Relaxed structures from a DFT study of gaseous Zr(NHtBu)(OMe)3; name: (tert-butylamido)trimethoxozirconium

They can include metastable forms and fragments. An ion may have rearranged or come apart. Learned potentials proposed many of the starting structures.

The neutral form of Zr(NHtBu)(OMe)3 (7 C, 19 H, 1 N, 3 O and 1 Zr atoms, singlet), relaxed in ωB97X-D3(BJ):
31
pbc="F F F"
Zr -0.33 -0.962 -0.678
C 2.283 2.014 0.733
C 0.788 1.745 0.508
C 0.205 1.031 1.735
C 0.044 3.07 0.285
N 0.603 0.863 -0.647
H 2.449 2.671 1.603
H 2.723 2.504 -0.151
H 2.819 1.067 0.899
H 0.726 0.076 1.916
H 0.308 1.646 2.641
H -0.87 0.824 1.594
H 0.163 3.751 1.144
H 0.431 3.583 -0.611
H -1.03 2.882 0.13
H 0.988 1.275 -1.489
C 1.272 -2.967 1.434
O 0.571 -2.218 0.492
H 1.762 -2.311 2.177
H 0.595 -3.651 1.977
H 2.056 -3.575 0.949
C -0.313 -2.19 -3.744
O -0.222 -1.525 -2.52
H 0.197 -3.168 -3.701
H 0.159 -1.591 -4.543
H -1.368 -2.361 -4.022
C -3.44 -0.488 0.393
O -2.175 -0.785 -0.109
H -3.814 -1.311 1.029
H -3.417 0.433 1.004
H -4.163 -0.334 -0.427

The cation of Zr(NHtBu)(OMe)3 (7 C, 19 H, 1 N, 3 O and 1 Zr atoms, charge +1, doublet), relaxed in ωB97X-D3(BJ):
31
pbc="F F F"
Zr 0.724 -0.845 -0.582
C -1.024 3.035 0.376
C -0.798 1.647 1.014
C -0.653 1.783 2.547
C -1.913 0.668 0.642
N 0.46 1.136 0.514
H -1.973 3.445 0.752
H -1.088 2.961 -0.72
H -0.218 3.736 0.642
H -1.597 2.177 2.953
H 0.154 2.482 2.815
H -0.454 0.807 3.014
H -1.735 -0.324 1.089
H -2 0.564 -0.451
H -2.881 1.028 1.018
H 1.227 1.779 0.724
C -0.162 -3.353 1.371
O 0.174 -2.197 0.631
H -0.559 -4.129 0.698
H -0.931 -3.103 2.118
H 0.729 -3.743 1.888
C 3.933 -1.096 -1.282
O 2.584 -0.862 -0.921
H 4.555 -0.256 -0.938
H 4.019 -1.182 -2.376
H 4.291 -2.025 -0.813
C -0.999 -0.832 -3.397
O -0.318 -0.72 -2.163
H -1.316 -1.874 -3.558
H -0.339 -0.522 -4.221
H -1.891 -0.186 -3.385

The anion of Zr(NHtBu)(OMe)3 (7 C, 19 H, 1 N, 3 O and 1 Zr atoms, charge -1, doublet), relaxed in ωB97X-D3(BJ):
31
pbc="F F F"
Zr -0.525 -1.177 -0.453
C 2.448 1.143 0.82
C 0.976 1.562 0.625
C 0.226 1.38 1.955
C 0.924 3.046 0.221
N 0.342 0.742 -0.399
H 2.949 1.736 1.608
H 3.006 1.27 -0.123
H 2.491 0.078 1.094
H 0.226 0.318 2.244
H 0.693 1.969 2.764
H -0.822 1.701 1.843
H 1.389 3.693 0.985
H 1.461 3.205 -0.731
H -0.122 3.364 0.082
H 0.389 1.185 -1.309
C 1.284 -2.545 1.968
O 0.365 -1.879 1.187
H 1.721 -1.876 2.742
H 0.822 -3.402 2.503
H 2.126 -2.948 1.368
C -0.842 -1.211 -3.743
O -0.95 -0.933 -2.396
H -0.205 -2.1 -3.932
H -0.394 -0.361 -4.303
H -1.835 -1.413 -4.2
C -3.655 -1.302 -0.5
O -2.426 -1.595 0.076
H -4.374 -2.135 -0.352
H -4.115 -0.395 -0.051
H -3.573 -1.122 -1.592

The neutral form of Zr(NHtBu)(OMe)2 (6 C, 16 H, 1 N, 2 O and 1 Zr atoms, doublet), relaxed in ωB97X-D3(BJ):
26
pbc="F F F"
Zr 1.183 0.835 0.009
C -1.84 -1.672 1.577
C -1.613 -0.73 0.385
C -1.027 -1.519 -0.791
C -2.945 -0.091 -0.035
N -0.652 0.315 0.751
H -2.24 -1.114 2.44
H -0.889 -2.136 1.884
H -2.557 -2.471 1.328
H -0.066 -1.983 -0.511
H -0.851 -0.859 -1.656
H -1.711 -2.321 -1.109
H -3.369 0.5 0.794
H -2.792 0.585 -0.89
H -3.686 -0.856 -0.319
H -1.013 0.859 1.531
C 2.512 -0.844 -2.543
O 1.97 -0.13 -1.474
H 1.824 -1.646 -2.866
H 3.472 -1.308 -2.259
H 2.694 -0.179 -3.407
C 2.744 3.386 1.448
O 1.987 2.333 0.929
H 2.847 4.198 0.706
H 3.757 3.044 1.726
H 2.262 3.803 2.35

The cation of Zr(NHtBu)(OMe)2 (6 C, 16 H, 1 N, 2 O and 1 Zr atoms, charge +1, singlet), relaxed in ωB97X-D3(BJ):
26
pbc="F F F"
Zr 1.173 0.277 0.282
C -2.281 -1.188 1.646
C -1.414 -0.818 0.438
C -0.295 -1.882 0.289
C -2.243 -0.763 -0.848
N -0.747 0.48 0.703
H -3.062 -0.426 1.797
H -1.678 -1.246 2.565
H -2.781 -2.156 1.488
H 0.373 -1.915 1.185
H 0.287 -1.794 -0.654
H -0.714 -2.896 0.242
H -3.028 0.002 -0.755
H -1.611 -0.498 -1.711
H -2.731 -1.729 -1.052
H -1.378 1.203 1.021
C 1.461 0.478 -2.98
O 1.506 0.292 -1.575
H 1.061 -0.429 -3.46
H 2.475 0.673 -3.359
H 0.811 1.332 -3.222
C 3.002 2.65 1.609
O 2.166 1.582 1.189
H 3.504 3.095 0.737
H 3.756 2.267 2.312
H 2.39 3.412 2.113

The anion of Zr(NHtBu)(OMe)2 (6 C, 16 H, 1 N, 2 O and 1 Zr atoms, charge -1, singlet), relaxed in ωB97X-D3(BJ):
26
pbc="F F F"
Zr 1.269 0.8 0.064
C -2.897 -0.097 0.491
C -1.556 -0.844 0.363
C -1.63 -2.161 1.158
C -1.293 -1.16 -1.115
N -0.466 -0.016 0.855
H -2.85 0.848 -0.073
H -3.1 0.15 1.547
H -3.742 -0.701 0.112
H -1.808 -1.955 2.227
H -0.673 -2.699 1.073
H -2.444 -2.815 0.795
H -1.23 -0.228 -1.7
H -0.331 -1.686 -1.228
H -2.096 -1.79 -1.536
H -0.611 0.209 1.836
C 2.004 0.249 -3.14
O 1.635 0.438 -1.823
H 1.273 -0.393 -3.674
H 2.995 -0.241 -3.218
H 2.061 1.212 -3.688
C 3.12 2.595 2.151
O 2.234 1.818 1.43
H 2.792 2.704 3.205
H 3.207 3.615 1.724
H 4.135 2.149 2.164
